Simulation summary

compound; space group; functional; remark; highest zone-center phonon [cm⁻¹]
SnCu₂Ca; No. 123; HSE06; without LO-TO splitting; 227
V3Rh2Pt; P4/mmm; PBEsol; without LO-TO splitting; 291